Simulation summary

- OH-terminated α-Al<sub>2</sub>O<sub>3</sub>(0001) with a bridging-OH coverage of 15.3 per nm², reaction OH* + EtSH → SEt* + H2O (surface group's replacement), 1.37 nm² supercell: rev-vdW-DF2//r²SCAN+rVV10 (remark: not checked against measurements; a lower path may exist; the path ends above the lowest product, and the step's own rise may be far lower; the product isn't quite the equation's) overall barrier height, largest energy difference between any state and a later, higher one, counting desorption 2.70 eV
- tetragonal perovskite BaO<sub>3</sub>Ti, Bi<sub>Ti</sub> defect: r²SCAN with HSE06 band edges (remark: the perfect host is probably unstable at 0 K; this method missed its lab check on levels) 0–0 transition energy for hole capture starting from charge state -1 1.69 eV, reorganisation energy λ for hole capture by a centre of charge -1 0.74 eV, average phonon energy for hole capture in charge state -1 87 meV, HR factor S, lower limit (h⁺ capture, charge state -1) 8.5, classical barrier height E<sub>b</sub> for nonradiative h⁺ capture at q = -1 0.31 eV, photoluminescence linewidth at room temperature for recombination of a valence-band hole with the defect in charge state -1 0.62 eV
- an adatom of Hf on free-standing monolayer 1T-HfS2: r²SCAN+rVV10 (remark: such values missed their lab check) double donor level (2+/+) above E<sub>v</sub> 0.70 eV, double donor level (2+/+) below E<sub>c</sub> 0.93 eV, ε(+2/+1) − E<sub>vac</sub> -6.01 eV, donor level (+/0) above E<sub>v</sub> 1.09 eV, donor level (+/0) below E<sub>c</sub> 0.54 eV, ε(+1/0) − E<sub>vac</sub> -5.62 eV
- third transition state in the aqueous cleavage of the Si-O bond of Si(OH)3-OB(OH)3⁻ (a cluster model of borosilicate glass) by H3PO4 with H3O⁺, 3 further explicit waters, etchant at 1 mol/L, its parts already together, associative path; at this point: Si-O breaks: ωB97M-V/SMD//B3LYP-D4 Si–O(leaving group) Wiberg bond index 0.25, IAO atomic charge at the Si centre 1.91 e, IAO partial charge of the leaving oxygen atom -0.73 e
- the aqueous equilibrium [Ce(C2H6O7P2)(OH)(H2O)5]⁺ ⇌ [Ce(C2H5O7P2)(OH)(H2O)4] + H2O + H⁺, ligand, in any protonation state: 1-hydroxyethane-1,1-diphosphonate: PBE0-D3(BJ)/SMD//B3LYP-D4 with 12 explicit outer waters (remark: the same calculation in ωB97M-V/SMD missed its lab check; the method's mean absolute error on like measurements is 2.2 log units) ionisation constant pKa at 25 °C -3.5
- amorphous In-Ga-Zn-O (In:Ga:Zn = 3:1:2), O atom (neighbours Zn at 1.98 Å (which has 4 O), Zn at 1.99 Å (5 O), In at 2.12 Å (6 O), In at 2.26 Å (5 O)), defect-free, melt-quenched sample 6, broadened by 1 eV, energy scale aligned to the experimental peak of ZnO: r²SCAN with a full core hole (remark: not checked against measurements; a learned potential made the glass) O K-edge XANES peak height (absolute cross section, peak 1 of 3) 1.15 Mb, cross section at the 2nd of 3 maxima in the O K-edge NEXAFS 0.76 Mb, O K-edge absorption cross section at the 3rd of 3 peaks 0.36 Mb
- CsCl-type NiAl Σ3 (111)[1-10] symmetric tilt boundary with Co replacing Ni, segregant areal density 7.04 nm^-2: r²SCAN min. Co-Al interatomic distance, d<sub>min</sub> 2.48 Å, min. Co-Ni interatomic distance, d<sub>min</sub> 2.75 Å, q<sub>Bader</sub>(Co solute) -1.65 e, additional expansion perpendicular to the boundary plane vs. the clean boundary 0.00 Å
- dissociation of adsorbed CH<sub>2</sub>NH<sub>2</sub> into adsorbed CHNH<sub>2</sub> and H on the Al/Ru-terminated RuAl(110) surface: r²SCAN+rVV10//rev-vdW-DF2 (remark: not checked against measurements; the slab's lower magnetic state isn't used) Δ<sub>r</sub>E for separately adsorbed species -0.44 eV
- paratellurite (O<sub>2</sub>Te), Ag<sub>i</sub> defect, μ<sub>i</sub> = μ<sub>i</sub>(pure element) for every species: HSE (remark: a lower state may be missing; not checked against measurements) energy of defect formation with the Fermi level at the gap centre 2.24 eV, most stable charge state with the Fermi level at midgap 1 e, formation energy in the +3 charge state with the Fermi level at the valence band maximum -0.48 eV, formation energy in the +2 charge state with the Fermi level at the valence band maximum -0.38 eV, formation energy in the +1 charge state with the Fermi level at the valence band maximum 0.14 eV, formation energy in the -1 charge state with the Fermi level at the valence band maximum 5.39 eV
- reaction Ti(N(CH3)2)2Cl2* → Ti(N(CH3)2)2Cl* + Cl* on Si-terminated C54-TiSi2(111) precovered with 5.1 I per nm², supercell area of 1.36 nm²: harmonic transition-state theory on RPBE//rev-vdW-DF2 (remark: the barrier may be too high, as the path starts above the reactants' lowest state; the layer rearranges into a higher form than its reference, and a lower one may exist; any barrier to entering the layer is left out; may be too fast, as any rise to the separated fragments isn't counted) log10(reaction probability per collision from the gas) at 300 °C, site blocking by the layer ignored -19.7
- a-Ga<sub>2</sub>O<sub>3</sub>:O_i, where at net charge 0 the defect is a peroxide dumbbell, its two O ends bound to Ga at 1.95/1.97 Å and 1.91/2.03 Å respectively: r²SCAN (remark: a learned potential made the glass; not checked against measurements, and a related check on crystals missed; a single hole may be bound too weakly; one site in one model; includes a lasting rearrangement of the glass) double acceptor level (-/2-) below E<sub>c</sub> 1.60 eV, double acceptor level (-/2-) above E<sub>v</sub> 0.81 eV
- gas-phase dissociative ionization e⁻ + GeMe3(NiPr2) → GeMe2(NiPr2) + CH3⁺ + 2 e⁻: PBE0-D3(BJ)//ωB97X-D3(BJ) (remark: not checked against measurements) thermochemical threshold at 0 K 13.15 eV
- amorphous In-Ga-Zn-O (In:Ga:Zn = 1:3:6), O atom (bonded to 1 Ga and 3 Zn; 2.67 Å from the defect) at an O vacancy with one H 2.9 Å away (charge -1; as H on metal; the missing O was bonded to 1 Ga and 2 Zn; the metals nearest to the vacant site are Ga at 1.5 Å, Zn at 1.7 Å, Zn at 1.8 Å, Zn at 2.7 Å and Ga at 3.3 Å): r²SCAN (remark: such values missed their lab check; a learned potential made the glass; metals trap two of the electrons, and in HSE06 such forms are almost never as stable as charge +1) ¹⁷O quadrupolar coupling constant C_Q 3.51 MHz, electric field gradient asymmetry parameter 0.61
- isolated Ir adatom on an (210)-oriented fcc Ir surface, bulk-truncated surface: RPBE (remark: not checked against measurements; this ideal face wouldn't be stable in equilibrium) E<sub>f</sub> (relative to bulk) -0.21 eV
- adsorbed Zr(C<sub>2</sub>H<sub>5</sub>)I<sub>3</sub> on the Al-terminated ZrAl<sub>3</sub>(110) slab in the D0₂₃ structure: rev-vdW-DF2 C-C bond length of the adsorbed species 1.54 Å, longest Zr–I bond in the adsorbed species 2.98 Å
- HfO<sub>2</sub> (space group No. 29), H<sub>i</sub>–Y<sub>Hf</sub>, charge -1, spin 1/2, about C1 symmetry, nucleus: O with 4 Hf at 2.10 to 2.27 Å and 1 H at 2.29 Å, 2.29 Å from the atom with the most spin: HSE (remark: this charge is never the stable one; the electron may be partly the host's own) isotropic hyperfine parameter a for ¹⁷O -25.2 MHz, ¹⁷O anisotropic HFCC A<sub>aniso</sub> (A∥ = A<sub>iso</sub> + 2A_aniso) -6.00 MHz, ¹⁷O NQCC -1.34 MHz, asymmetry parameter η 0.42, net spin within the atom's Voronoi cell 0.037 electrons, s-orbital spin population in the atom's PAW sphere 0.003 electrons